Compound  Symmetry  Case  Functional  Remark  Result
CdZn4Te4S  Imm2  -  r2SCAN+rVV10  -  root-mean-square displacement of Cd along one axis at 298 K 0.130 Å; root-mean-square displacement of Zn along one axis at 298 K 0.124 Å; root-mean-square displacement of Te along one axis at 298 K 0.108 Å; root-mean-square displacement of S along one axis at 298 K 0.109 Å
NbCoRhZn  F-43m  -  r2SCAN  -  Curie–Weiss temperature -69 K
TlCr(SeO4)2  P-3  -  r2SCAN + spin-orbit coupling  -  m_orb(Cr) for M ∥ [−0.08 0.08 1] -0.028 μB; m_orb(Cr) for M ∥ [1 0.03 0.04] -0.027 μB
Ba2IrAuGe  P4/nmm  recoil-free γ-ray resonance absorption by gold-197  r2SCAN  -  electric quadrupole splitting at the gold nucleus -2.60 mm/s; zz component of the Au electric-field-gradient tensor in its principal axis system -24.5 ×10²¹ V/m²; Au-site field-gradient asymmetry parameter 0.00
3C-SiC  F-43m  W on Si's site  r2SCAN with HSE06 band edges  -  (2+/+) CTL above the VBM 1.30 eV; (2+/+) CTL below the CBM 0.93 eV
Hf2Pt2Sn  P4/mbm  -  r2SCAN  -  zz component of the Hf electric-field-gradient tensor in its principal axis system 25.8 ×10²¹ V/m²; Hf-site field-gradient asymmetry parameter 0.44; absolute value of eQV_zz/h at the hafnium nucleus 2101 MHz; highest Hf NQR frequency 441 MHz; zz component of the Pt electric-field-gradient tensor in its principal axis system -17.3 ×10²¹ V/m²; Pt-site field-gradient asymmetry parameter 0.53
BaAu2(SO4)4  C2/m  600 K  r2SCAN  -  4ph percentage of the scattering rate of heat-carrying modes 18; percentage of lattice thermal conductivity from wave-like tunnelling 24
BaHf2O5  C2/m  point defect Mn_Hf, Wyckoff position 4i (0.46, 0, 0.29)  r2SCAN with HSE06 band edges  further charges may be stable  0–0 transition energy for electron capture starting from charge state 0 2.99 eV; Franck–Condon shift for electron capture at charge 0 1.25 eV; average phonon energy for electron capture in charge state 0 82 meV; lower-bound Huang-Rhys factor for capture of an electron by the defect with charge 0 15.4; classical electron capture barrier ΔE_b (initial charge 0) 0.60 eV; PL band maximum ħω_max for radiative capture of a CBM electron in charge state 0 1.73 eV
full-Heusler Fe2TaAl  Fm-3m  -  GW (G0W0 from r2SCAN)  -  computed E_g 0.64 eV
Sc2IrAl8  P4/mmm  -  r2SCAN  -  absolute value of eQV_zz/h at the iridium nucleus 124 MHz; highest Ir NQR frequency 62.2 MHz
BaBiF6  P4_2/mcm  -  r2SCAN  -  separation of the two highest valence bands in the VBM spin channel 0.00 eV
MoFeNiRh  I-4m2  -  r2SCAN + spin-orbit coupling  -  orbital moment μ_L of Rh for spins parallel to the a axis 0.006 μB